Simulation summary

LDA run on AgCu2Sn in Cmcm, (001) surface, 8.8 Å film finished: D(E) averaged from about 0.2 eV below to about 0.2 eV above EF = 0.303 states/eV per atom
GGA-PBE run on 1T-PtSe2, 2D form, 2 layers thick finished: computed Eg (direct) = 0.829 eV